DFT results

r2SCAN meta-GGA run on Sc4BN5 in C2 finished: mean atomic volume = 10.8 Å³ per atom
r²SCAN+rVV10 run on TmWO3(PO4) in P21 finished: mean atomic volume = 12.3 Å³ per atom
r2SCAN meta-GGA run on Sr2Pr2FeGa2ReO12 in C2/c finished: mean atomic volume = 12.0 Å³ per atom
r2SCAN meta-GGA run on La2BN3 in P21 finished: mean atomic volume = 15.1 Å³ per atom
r2SCAN meta-GGA run on Ti2ReIr in P4/mmm finished: mean atomic volume = 14.9 Å³ per atom
r2SCAN meta-GGA run on PbBiOF3 in P4/nmm finished: mean atomic volume = 16.1 Å³ per atom
r2SCAN meta-GGA run on In3WO6 in Ia-3d finished: mean atomic volume = 14.8 Å³ per atom
r2SCAN meta-GGA run on Ta2Os3In in P-3m1 finished: mean atomic volume = 16.1 Å³ per atom
r²SCAN+rVV10 run on CoSb2Te5 in R-3m finished: mean atomic volume = 28.2 Å³ per atom
r2SCAN meta-GGA run on AlRuO3 in P2/c finished: mean atomic volume = 9.6 Å³ per atom
r²SCAN+U+rVV10 run on Fe2OCl4 in P21/m finished: mean atomic volume = 19.9 Å³ per atom
r2SCAN meta-GGA run on Mn5AgGe4 in R-3 finished: mean atomic volume = 15.2 Å³ per atom
r2SCAN meta-GGA run on Lu3ScV4Ge4 in P4mm finished: mean atomic volume = 18.9 Å³ per atom
r²SCAN+rVV10 run on Au2(O2)F6 in C2 finished: mean atomic volume = 15.3 Å³ per atom
r2SCAN meta-GGA run on TiWO5 in P-1 finished: mean atomic volume = 12.6 Å³ per atom
r2SCAN meta-GGA run on Cr2CoGa in P3m1 finished: mean atomic volume = 12.6 Å³ per atom
r²SCAN+U run on Li3Mn(CO3)3 in Ama2 finished: mean atomic volume = 10.4 Å³ per atom
r2SCAN meta-GGA run on Y7Ge in C2/m finished: mean atomic volume = 31.2 Å³ per atom
r2SCAN meta-GGA run on Ni3PdSb3 in R-3m finished: mean atomic volume = 17.1 Å³ per atom
r2SCAN meta-GGA run on AgCuPdO2 in P-1 finished: mean atomic volume = 12.9 Å³ per atom
r²SCAN+rVV10 run on RuPd3P5 in P1 finished: mean atomic volume = 16.7 Å³ per atom
r2SCAN meta-GGA run on YMo4N5 in P4/mmm finished: mean atomic volume = 11.9 Å³ per atom
r2SCAN meta-GGA run on Ti2O2(BO3) in Cmcm finished: mean atomic volume = 10.3 Å³ per atom
r2SCAN meta-GGA run on WCo3B2 in R-3m finished: mean atomic volume = 9.3 Å³ per atom
r2SCAN meta-GGA run on CsLiMgH4 in Pm finished: mean atomic volume = 15.2 Å³ per atom
r²SCAN+rVV10 run on Au2MoS4 in P63/mmc finished: mean atomic volume = 19.1 Å³ per atom
DFT (PBEsol) run on spinel Dy2MgS4 finished: mean atomic volume = 24.1 Å³ per atom
r²SCAN+U+rVV10 run on CrRuSbO7 in P2/c finished: mean atomic volume = 10.5 Å³ per atom
r²SCAN+rVV10 run on Ru2N2F3 in C2/c finished: mean atomic volume = 11.0 Å³ per atom
r2SCAN meta-GGA run on CaLaAlHfO6 in P21 finished: mean atomic volume = 11.9 Å³ per atom
r2SCAN meta-GGA run on NaCaSb in P4/nmm finished: mean atomic volume = 29.3 Å³ per atom
r2SCAN meta-GGA run on Ba2ZnZrS5 in P-1 finished: mean atomic volume = 25.4 Å³ per atom